First-principles data

tetragonal ScNiZn$_{5}$ intermetallic in P4/mmm by r2SCAN meta-GGA -> position of the reflectivity dip 410 nm, dip reflectance 46 %
tetragonal Mg$_{4}$Cu$_{3}$Au intermetallic in P4/mmm by r2SCAN meta-GGA -> position of the reflectivity dip 610 nm, dip reflectance 77 %
Y3Sc3CuTe2 in P-62m by r2SCAN meta-GGA -> position of the reflectivity dip 490 nm, dip reflectance 34 %
orthorhombic ZrTa$_{2}$Mo intermetallic in Immm by r2SCAN meta-GGA -> position of the reflectivity dip 520 nm, dip reflectance 50 %
tetragonal Cu$_{3}$Te$_{2}$ (copper telluride) in P4mm by r2SCAN meta-GGA -> position of the reflectivity dip 690 nm, dip reflectance 12 %
orthorhombic Y$_{5}$ZrIr$_{6}$ intermetallic in Immm by r2SCAN meta-GGA -> position of the reflectivity dip 430 nm, dip reflectance 34 %
Sr2ScRh4Sn3 in P-4m2 by r2SCAN meta-GGA -> position of the reflectivity dip 620 nm, dip reflectance 46 %
orthorhombic terbium diantimonide in Cmce by r2SCAN+rVV10 -> position of the reflectivity dip 460 nm, dip reflectance 41 %
tetragonal ordered CuGe$_{0.5}$Si$_{0.5}$As$_{2}$ in I$\bar{4}$ by r2SCAN meta-GGA -> position of the reflectivity dip 650 nm, dip reflectance 23 %
La2TiIr4Ga3 in P-4m2 by r2SCAN meta-GGA -> position of the reflectivity dip 620 nm, dip reflectance 48 %
monoclinic YScZr$_{2}$P$_{4}$ (yttrium scandium zirconium phosphide) in P2/m by r2SCAN meta-GGA -> position of the reflectivity dip 700 nm, dip reflectance 31 %
cubic LaYPd$_{4}$ intermetallic in F$\bar{4}$3m by r2SCAN meta-GGA -> position of the reflectivity dip 490 nm, dip reflectance 50 %
tetragonal InIrO$_{4}$ (indium iridium oxide) in I4$_{1}$md by r2SCAN meta-GGA -> position of the reflectivity dip 680 nm, dip reflectance 14 %
tetragonal FeCo$_{2}$RhN (iron cobalt rhodium nitride) in P4/mmm by r2SCAN meta-GGA -> position of the reflectivity dip 630 nm, dip reflectance 50 %
hexagonal HoPtSn intermetallic in P$\bar{6}$2m by r2SCAN meta-GGA -> position of the reflectivity dip 460 nm, dip reflectance 40 %
tetragonal LaRhAuSn$_{2}$ intermetallic in P4/nmm by r2SCAN meta-GGA -> position of the reflectivity dip 400 nm, dip reflectance 36 %
hexagonal SrIr intermetallic in P6$_{3}$/mmc by r2SCAN+rVV10 -> position of the reflectivity dip 390 nm, dip reflectance 33 %
tetragonal Ti$_{3}$CrIr$_{2}$ intermetallic in P4/mmm by r2SCAN meta-GGA -> position of the reflectivity dip 400 nm, dip reflectance 51 %
monoclinic MoAs$_{4}$ (molybdenum arsenide) in C2/c by r2SCAN meta-GGA -> position of the reflectivity dip 600 nm, dip reflectance 43 %
orthorhombic ScMg$_{2}$Pd$_{3}$ intermetallic in Cmmm by r2SCAN meta-GGA -> position of the reflectivity dip 460 nm, dip reflectance 42 %
L12 TiPd$_{3}$ in Pm$\bar{3}$m by r2SCAN meta-GGA -> position of the reflectivity dip 470 nm, dip reflectance 54 %
hexagonal CaLaPd$_{6}$ intermetallic in P$\bar{6}$m2 by r2SCAN meta-GGA -> position of the reflectivity dip 440 nm, dip reflectance 44 %
tetragonal VCo$_{3}$In$_{2}$ intermetallic in P4/mmm by r2SCAN meta-GGA -> position of the reflectivity dip 610 nm, dip reflectance 52 %
Zr4Rh3Ir in I4/mmm by r2SCAN meta-GGA -> position of the reflectivity dip 490 nm, dip reflectance 34 %
tetragonal EuMg$_{2}$Si$_{2}$ (europium magnesium silicide) in I4/mmm by r2SCAN meta-GGA -> position of the reflectivity dip 400 nm, dip reflectance 43 %
tetragonal MgRuGe (magnesium ruthenium germanide) in I4mm by r2SCAN meta-GGA -> position of the reflectivity dip 600 nm, dip reflectance 46 %
rhombohedral LaNiAl$_{4}$Ge$_{2}$ (lanthanum nickel aluminum germanide) in R$\bar{3}$m by r2SCAN meta-GGA -> position of the reflectivity dip 410 nm, dip reflectance 42 %
rhombohedral KAmSe$_{2}$ (potassium americium selenide) in R$\bar{3}$m by r2SCAN+rVV10 -> position of the reflectivity dip 410 nm, dip reflectance 14 %
HfZrAu in P4/mmm by r2SCAN meta-GGA -> position of the reflectivity dip 500 nm, dip reflectance 51 %
Mo5Al in C2/m by r2SCAN meta-GGA -> position of the reflectivity dip 410 nm, dip reflectance 56 %
cubic MgNiPdZn intermetallic in F$\bar{4}$3m by r2SCAN meta-GGA -> position of the reflectivity dip 610 nm, dip reflectance 56 %
monoclinic AgGeTeS in Cm by r2SCAN+rVV10 -> position of the reflectivity dip 570 nm, dip reflectance 31 %